First-principles data

compound, symmetry, case, method, remark, result
ZrVS3Se, Pm, +0.75% uniaxial strain along [010], vdW-DF, -, density of states within about 0.2 eV of the Fermi energy 0.545 states/eV per atom; spin polarization near the Fermi level 89.86 %; maximum local spin moment 1.177 μ_B
TaW2Ga, No. 40, -, r2SCAN, -, density of states within about 0.2 eV of the Fermi energy 0.370 states/eV per atom
Nb7Ru, No. 229, under uniaxial strain of +4.5% in the [001] direction, vdW-DF2, -, density of states within about 0.2 eV of the Fermi energy 1.011 states/eV per atom
RuIr, No. 51, -, LAK, -, density of states within about 0.2 eV of the Fermi energy 0.882 states/eV per atom; Fermi-surface average of v_F 5.143 10⁵ m/s
Ta2CSeTe, No. 156, -, LDA, -, density of states within about 0.2 eV of the Fermi energy 0.173 states/eV per atom
Sc4Sb2AsP, No. 164, -, r2SCAN+SOC, -, density of states within about 0.2 eV of the Fermi energy 0.213 states/eV per atom
manganese monoselenide, No. 194, -, SOGGA, not the ground state, density of states within about 0.2 eV of the Fermi energy 0.803 states/eV per atom; Fermi-surface average of v_F 3.911 10⁵ m/s; spin polarization near the Fermi level -9.51 %; Voigt–Reuss–Hill shear modulus 33.92 GPa; VRH Young's modulus 82.30 GPa; second-order elastic constant C11 83.76 GPa
RhO2, R-3m, -, LDA, -, density of states within about 0.2 eV of the Fermi energy 0.924 states/eV per atom; Fermi-surface average of v_F 2.090 10⁵ m/s
CaLaGaPb, Amm2, -, r2SCAN+SOC, -, density of states within about 0.2 eV of the Fermi energy 0.499 states/eV per atom; Fermi-surface average of v_F 3.313 10⁵ m/s
Sr4Au3Sb, I4/mmm, "+2% biaxial strain in the (001) plane, other dimensions held", HSE12s+SOC, -, density of states within about 0.2 eV of the Fermi energy 0.441 states/eV per atom; E(ε) − E(0) 6.902 meV atom⁻¹; mean in-plane stress (negative in compression) 1.735 GPa
Hf3Ge2, P4/mbm, "-3.6% biaxial strain in the (001) plane, other dimensions held", SG4, -, density of states within about 0.2 eV of the Fermi energy 0.652 states/eV per atom; E(ε) − E(0) 58.38 meV atom⁻¹; mean in-plane stress (negative in compression) -15.11 GPa
LaPtGe, No. 194, -, PBEsol, -, density of states within about 0.2 eV of the Fermi energy 0.962 states/eV per atom